{"compound": "La2FeAlO6", "space_group": "C2/m", "method": "r²SCAN", "energy of formation [eV per atom]": -3.23}
{"compound": "Y2InAlN4", "space_group": "C2/m", "method": "PBE0", "theoretical band gap [eV]": 3.36}